{"compound": "LiCuIn4", "space_group": "I4/mcm", "system": "(110) surface", "method": "r²SCAN", "surface energy [J/m²]": 0.52}
{"compound": "spinel magnesium scandium selenide", "space_group": "Fd-3m", "system": "(310) face", "method": "r²SCAN", "surface energy [J/m²]": 0.65}
{"compound": "InMgHo", "space_group": "P-62m", "system": "(11-20) face", "method": "r²SCAN", "surface energy [J/m²]": 1.16}
{"compound": "PdNa2Br6", "space_group": "P21/c", "system": "(011) face", "method": "r2SCAN+rVV10", "surface energy [J/m²]": 0.21}